* Mn₂GeSe₄ (I4̄2m), -0.8% [001] uniaxial strain: DFT (PBEsol) lattice constant a 5.546 Å, lattice constant c 10.90 Å, density 4.935 g/cm³, mean distance to the nearest neighbour 2.410 Å, shortest distance from Ge to its first shell of neighbours 2.395 Å, longest distance from Ge to its first shell of neighbours 2.395 Å [experimental value: unstrained Mn2GeSe4 (orthorhombic): density = 5.062 g/cm³ (X-ray density from lattice parameters)]
* Tl₂MnSiS₄ (I4̄2m): DFT (PBEsol) (remark: doubtful) hole mass (harmonic mean over directions) 1.930 m_e
* Ag₆AsPS₈ (Pm): PET-OMAD-S (machine-learned potential) bulk modulus 52 GPa
* InGa₂NAs₂ (Imm2): PBEsol+D3(BJ) density of states within about 0.2 eV of the Fermi level 0.079 states/eV per atom
* Ba2ZrSnS6 (Pmn21): SevenNet-l3i5 (machine-learned potential) volume 26.6 Å³ per atom
* Mn₂Ga₃ (P4/m), without spin polarization: MGGAC density of states within about 0.4 eV of the Fermi level 1.011 states/eV per atom
* TaWN₂ (P3̄m1): AM05 (remark: doubtful: it includes the strain energy of another functional's geometry) energy of formation -0.90 eV per atom
* CF₄ phase II, pressure: 1 GPa: HSE06+D3 longest distance from F to its first shell of neighbours 1.325 Å, change in volume -9.547 %
* CdPb₃S₂SeTe (I4mm), lattice fixed to that of MgPb₃S₂SeTe: HSE06 hybrid DFT theoretical band gap 0.25 eV
* RuMo₃ (P2₁/m): vdW-DF-cx (remark: doubtful: it includes the strain energy of another functional's geometry) energy of formation 0.23 eV per atom
* LaAu₂InO₄ (C2/m): DFT (PBEsol) mean electron mass 0.43 electron masses
* TiCr₂AlC₂ (P6₃/mmc): HSE06 hybrid DFT (remark: doubtful) volume 11.5 Å³ per atom
* Pb2SnS3 (Amm2), -1.5% uniaxial strain along [001]: r2SCAN meta-GGA theoretical band gap 0.99 eV
* C₆H₁₈B₃Cl₆N₃Pb₃ (R3c): rVV10 energy of formation -0.42 eV per atom
* SiSn (F-43m), -0.75% biaxial strain in the (111) plane: evGW0@r2SCAN theoretical smallest direct gap 1.510 eV
* SrRuSe₃ (Pnma): vdW-DF-cx density of states within about 0.4 eV of the Fermi level 0.878 states/eV per atom